DFT results

## CdGeO3 [R-3c]
PBE0 results
calculated band gap: 3.56 eV

## InCr5S8 [C2/m]
GGA-PBEsol results
lattice constant a: 17.63 Å
lattice constant b: 3.416 Å
lattice constant c: 8.439 Å
density: 4.269 g/cm³
mean distance to the nearest neighbour: 2.396 Å
β of the conventional cell: 104.9 °

## SnSSe [Ima2], Ima2-ordered, unlike-pair fraction 57%
r2SCAN+D3(BJ) results
energy relative to the Ima2 order with 71% unlike pairs: -2.341 meV/atom

## Sr6CSeCl6 [P4/mmm], constrained to the Sr6CTeCl6 lattice
r²SCAN results
bulk modulus: 28 GPa

## AgGaClBr3 [P1]
r²SCAN results
remark: without LO-TO splitting
highest zone-center phonon: 347 cm⁻¹

## Mg3AuRh4 [I41/amd], at 10 gigapascals
r2SCAN+rVV10 results
density of states within about 0.4 eV of the Fermi level: 0.750 states/eV per atom

## Sr2Pd2SiGe5 [Amm2]
MACE-MPA-0 (machine-learned potential) results
volume: 20.9 Å³ per atom

## RuSrBa2Se6 [I4/m]
mBEEF results
magnetic moment: 0.00 μB per atom

## Li4RhO4 [I4/m]
HSE results
remark: without LO-TO splitting
highest zone-center phonon: 710 cm⁻¹

## SnNiCu2 [P4/mmm]
LAK results
calculated band gap: 0.00 eV

## PbSn4SiN2 [P2/m]
WC results
formation energy: 0.28 eV per atom

## Cu6Ir [R-3m]
MACE-MPA-0 (machine-learned potential) results
lowest optical phonon at the zone centre (negative if imaginary): 80.15 cm⁻¹

## ordered CuInTe1.5S0.5 [C2], +1.6% strain applied along the [001] axis
HSE results
lattice constant a: 13.54 Å
lattice constant b: 6.041 Å
lattice constant c: 6.170 Å
density: 5.684 g/cm³
mean distance to the nearest neighbour: 2.492 Å
shortest distance from In to its first shell of neighbours: 2.536 Å

## Pt2SnS3Se3 [P3m1], (0001) biaxial strain, ε = -0.8%
HSE06+D3 results
electron effective mass: 0.47 electron masses

## LiCs2NF6 [Fm-3m], at 6 gigapascals
GW (G0W0@PBEsol) results
calculated smallest direct gap: 5.301 eV

## Y3Ni2MnAl3 [P-62m], -0.75% biaxial strain in the (0001) plane
MS-B86bl results
density of states within about 0.2 eV of the Fermi level: 0.653 states/eV per atom
spin polarisation near the Fermi level: 17.36 %
largest spin moment on one atom: 3.038 μB

## delta-Al3Pd2 [P-3m1], uniaxial strain ∥ [1-100]: +2%, transverse dimensions constant
r²SCAN results
density of states within about 0.2 eV of the Fermi level: 0.217 states/eV per atom
energy relative to the unstrained cell: 4.471 meV/atom
uniaxial stress, positive in tension: 4.400 GPa

## Ti3Co3Al2 [R32], on the lattice of Mo3Co3Al2
DFT-LDA results
density of states within about 0.2 eV of the Fermi level: 0.965 states/eV per atom

## PdIrSr [Imma]
HSE results
remark: without LO-TO splitting
highest zone-center phonon: 210 cm⁻¹

## ordered Cd2SnSe0.5Te2.5 [P3m1]
r²SCAN results
density of states within about 0.4 eV of the Fermi level: 0.158 states/eV per atom

## Sn2Cu3Ag3 [R3m], at 6 gigapascals
r²SCAN results
density of states within about 0.2 eV of the Fermi level: 0.205 states/eV per atom

## Co3FeV2 [C2]
GGA-PBEsol results
magnetic moment: 0.55 μB per atom

## Ga2ZnAu [Cmcm]
HISS results
calculated band gap: 0.00 eV

## CrVCa2F10 [P-1], at 6 gigapascals
OFR2 results
largest spin moment on one atom: 2.818 μB

## TaLa3S7 [Cmcm]
r2SCAN+rVV10 results
calculated smallest direct gap: 1.489 eV

## AlW5Ti6 [Immm]
SevenNet-l3i5 (machine-learned potential) results
remark: without LO-TO splitting
highest zone-center phonon: 314 cm⁻¹

## ordered Al0.25Ga0.75P0.5As0.5 [R3m]
ωB97X results
calculated band gap: 6.71 eV

## ordered Mg0.5Cd0.5Se [R3m]
PET-OMat-S+D3(BJ) (machine-learned potential) results
shear modulus (Hill average): 14.62 GPa
Young's modulus (Hill average): 39.94 GPa
elastic constant C11: 73.74 GPa
elastic constant C12: 40.20 GPa
elastic constant C13: 35.33 GPa
elastic constant C33: 77.47 GPa

## Ga3B3As4Sb2 [P3m1], (0001) biaxial strain, ε = -1.2%
GAM results
energy relative to the unstrained cell: 3.043 meV/atom
mean in-plane stress, positive in tension: -1.802 GPa

## ordered MgSe0.5S0.5 [P-4m2], -3% strain applied along the [100] axis
PBEsol+D3(BJ) results
energy relative to the unstrained cell: 3.302 meV/atom
uniaxial stress, positive in tension: -1.467 GPa

## Ba2MnB2O6 [C2/m], spins alternating (001) planes
HSE results
largest spin moment on one atom: 4.599 μB

## C16H10ZnN4O2 [P-1]
PBEsol+D3(BJ) results
calculated band gap: 2.46 eV